formula, symmetry, case, method, result
YSeO3F, "P21/m, No. 11", "(010) surface plane, thickness t = 3.5 Å", DFT-HSE06, ionization potential 7.15 eV
ZrRhAs, "Pnma, No. 62", "(010) surface plane, thickness t = 5.9 Å", DFT-HSE06, density of states within about 0.2 eV of the Fermi level 0.367 states/eV per atom